DFT results

Calculations on Pd9AuSn2 (P-3m1) with MACE-MPA-0 (machine-learned potential) yield a volume of 16.4 Å³/atom.

With HSE06, we obtain for Bi₂Si₂O₇ (C2/m) (biaxial ε∥ = +0.5%, (001) plane) a calculated smallest direct gap of 3.515 eV, a hole mass (harmonic mean over directions) of 0.867 m_e, an energy relative to the unstrained cell of 0.366 meV/atom and a mean in-plane stress, positive in tension of 0.805 GPa.

Calculations on CrSn₂O₆ (P4₂/mnm) (-2.4% [110] uniaxial strain) with LAK yield a net magnetic moment of 0.22 μB/atom.

With GGA-PBEsol, we obtain for Ca₆In₂O (Fm3̄m) (biaxial ε∥ = -1%, (110) plane) a density of states within about 0.2 eV of the Fermi level of 1.062 states/eV per atom, an energy relative to the unstrained cell of 1.464 meV/atom and a mean in-plane stress, positive in tension of -0.802 GPa.

Calculations on NpAsTe (P4/nmm) with PBEsol+SOC yield a net magnetic moment of 1.06 μB/atom.

With r2SCAN+rVV10, we obtain for PbWS2Se2 (C2/m) a mean distance from the Pb site to its 6 nearest neighbours of 2.880 Å.

Calculations on CsAlAsH (P3m1) (biaxial ε∥ = +1.6%, (0001) plane) with SCAN yield a volume of 25.2 Å³/atom.

Calculations on MgAuSb (F4̄3m) (biaxial ε∥ = -1%, (001) plane) with HSE06 yield a density of states within about 0.2 eV of the Fermi level of 0.096 states/eV per atom, an energy relative to the unstrained cell of 1.138 meV/atom and a mean in-plane stress, positive in tension of -0.804 GPa.